1. W2Ta [P-3m1], Nb substituting for Ta, 1 in 9: DFT-PBE lattice parameter a 4.550 angstrom, lattice parameter c 2.798 angstrom, average bond length at the dopant site (8 nearest neighbors) 2.792 angstrom, volume change per atom -0.020 %